Calculations on the gas-phase dissociative ionization e⁻ + ZrCl3(NMe2) → ZrCl2(NMe2)⁺ + Cl + 2 e⁻ with ωB97M-V//ωB97X-D3(BJ) (remark: not checked against measurements) yield a thermochemical reaction threshold ΔE(0 K) of 11.82 eV.